First-principles data

HSE03 gives AgBi3Se6 in P-1 a density of states within about 0.2 eV of the Fermi energy of 0.215 states/eV per atom. DFT-r2SCAN gives Cd3SeC3 in P-6m2 (with the lattice vectors of Ca3SeC3) a density of states within about 0.2 eV of the Fermi energy of 0.392 states/eV per atom. HISS predicts that LaHfCu2 in P4/mmm has a density of states within about 0.2 eV of the Fermi energy of 0.762 states/eV per atom and a Fermi velocity averaged over the Fermi surface of 4.605 10⁵ m/s. DFT-r2SCAN predicts that Rh2CuAl in Fm-3m has a density of states within about 0.2 eV of the Fermi energy of 0.892 states/eV per atom and a Fermi velocity averaged over the Fermi surface of 3.881 10⁵ m/s. DFT-PBEsol gives ordered ZnSe0.25Te0.75 in R-3m a density of states within about 0.2 eV of the Fermi energy of 0.431 states/eV per atom. HSEsol gives ZrNiCuIn in F-43m a density of states within about 0.2 eV of the Fermi energy of 0.279 states/eV per atom, a Fermi velocity averaged over the Fermi surface of 5.405 10⁵ m/s, a Hill-averaged shear modulus GH of 65.58 GPa, an aggregate Young's modulus Y (VRH) of 171.7 GPa, an elastic tensor component C11 of 206.7 GPa and an elastic tensor component C12 of 121.2 GPa. HSE12s gives BaCaAlAu2 in I-4m2 a density of states within about 0.2 eV of the Fermi energy of 0.517 states/eV per atom. rMS-RPBEl gives L12 Fe3Ga in Pm-3m (+3% shear strain between [001] and [110]) a density of states within about 0.2 eV of the Fermi energy of 0.416 states/eV per atom, a Fermi velocity averaged over the Fermi surface of 3.148 10⁵ m/s, a spin polarisation in the vicinity of the Fermi level of -56.98 %, a largest local magnetic moment (spin contribution) of 2.433 μB, an E_strain of 4.701 meV/atom and a stress in shear of 4.172 GPa. In the lab, unstrained Fe3Ga (Fm-3m) shows an ordered moment of 1.5 μB (for Fe, 298 K, site A). mBEEF predicts that HfTi2ZrN4 in P3m1 has a density of states within about 0.2 eV of the Fermi energy of 0.336 states/eV per atom. DFT-HSE06 predicts that Mg3IrAu2 in P4/mmm has a density of states within about 0.2 eV of the Fermi energy of 0.233 states/eV per atom. vdW-DF predicts that AgSn2 in Fm-3m (ε_biax = +1.6% in the (111) plane, all other strains zero) (remark: doubtful) has a density of states within about 0.2 eV of the Fermi energy of 0.650 states/eV per atom and a Fermi velocity averaged over the Fermi surface of 9.129 10⁵ m/s. r²SCAN+rVV10 predicts that ZrS2 in P6_3mc (with the lattice vectors of VS2) has a density of states within about 0.2 eV of the Fermi energy of 0.257 states/eV per atom.